Computed values

r²SCAN run on tetragonal Ti₅CN₄ [#139], (110) face, film thickness 4.2 Å finished: γ_surf = 1.64 J/m2
MS0 run on monoclinic yttrium disulfide [#12], (010) face, film thickness 8.5 Å (remark: doubtful: it includes the strain energy of another functional's geometry) finished: γ_surf = 0.71 J/m2
SevenNet-0 (machine-learned potential) run on orthorhombic CaRhZn [#62], (010) face, film thickness 4.4 Å finished: γ_surf = 0.79 J/m2
r2SCAN+D3(BJ)-ATM run on tetragonal Ti₂NbCN₂ [#107], (100) face, film thickness 7.6 Å finished: γ_surf = 3.36 J/m2
GAM run on orthorhombic BaRu₂Ge₂ [#70], (010) face, film thickness 7.9 Å (remark: doubtful: it includes the strain energy of another functional's geometry) finished: γ_surf = 1.20 J/m2
BEEF-vdW run on rhombohedral RhTeS₂ [#166], (112̄0) face, film thickness 10.6 Å (remark: doubtful: it includes the strain energy of another functional's geometry) finished: γ_surf = 0.71 J/m2
HISS+SOC run on orthorhombic KLi₂Sb [#59], (100) face, film thickness 14.2 Å (remark: doubtful: it includes the strain energy of another functional's geometry) finished: γ_surf = 0.52 J/m2
optB88-vdW run on tetragonal CsRb₄Br₅ [#139], (001) face, film thickness 17.3 Å (remark: doubtful: it includes the strain energy of another functional's geometry) finished: γ_surf = 0.20 J/m2
r²SCAN run on orthorhombic SrAgZn₂In [#44], (100) face, film thickness 6.5 Å finished: γ_surf = 0.79 J/m2
rVV10 run on monoclinic V₅Ru₂ [#12], (100) face, film thickness 9.3 Å (remark: doubtful: it includes the strain energy of another functional's geometry) finished: γ_surf = 3.33 J/m2
SevenNet-0 (machine-learned potential) run on Sr6Rh2Ag [P-31m], (11-20) surface, 11.0 Å film finished: γ_surf = 0.35 J/m2
r²SCAN run on monoclinic Au₅Ag₂In₃ [#15], (001) face, film thickness 7.7 Å finished: γ_surf = 0.79 J/m2
PBEsol run on orthorhombic CrGe₂ [#62], (001) face, film thickness 16.3 Å finished: γ_surf = 2.12 J/m2
SevenNet-l3i5 (machine-learned potential) run on rhombohedral Ca₄Se₃ [#166], (101̄1) face, film thickness 10.6 Å finished: γ_surf = 0.70 J/m2
r²SCAN run on CoPt2Cu4 [Immm], (010) surface, 9.0 Å film finished: γ_surf = 1.90 J/m2
HISS run on RuTlTeO6 [P312], (11-20) surface, 10.5 Å film (remark: doubtful: it includes the strain energy of another functional's geometry) finished: γ_surf = 1.15 J/m2
GAM run on orthorhombic Ni₅Ga₆ [#71], (001) face, film thickness 5.9 Å (remark: doubtful: it includes the strain energy of another functional's geometry) finished: γ_surf = 1.49 J/m2
r²SCAN run on tetragonal Cu₈In [#139], (100) face, film thickness 15.5 Å finished: γ_surf = 1.60 J/m2
r2SCAN+SOC run on tetragonal TaNbC₂ [#141], (001) face, film thickness 11.1 Å (remark: doubtful: it includes the strain energy of another functional's geometry) finished: γ_surf = 1.60 J/m2
r²SCAN run on CuIn5 [I4/mcm], (100) surface, 7.0 Å film finished: γ_surf = 0.51 J/m2
PET-OMAD-S (machine-learned potential) run on tetragonal Nb₄ZnSi [#124], (101) face, film thickness 7.8 Å finished: γ_surf = 2.36 J/m2
PET-OMAD-S (machine-learned potential) run on TaWCN [P-6m2], (11-20) surface, 5.8 Å film finished: γ_surf = 3.13 J/m2
PBEsol run on orthorhombic InAl₄As₃Sb₂ [#44], (010) face, film thickness 6.3 Å finished: γ_surf = 0.71 J/m2
PET-MAD-S 1.6 (machine-learned potential) run on PbS2 [Pa-3], (001) surface, 10.3 Å film finished: γ_surf = 0.18 J/m2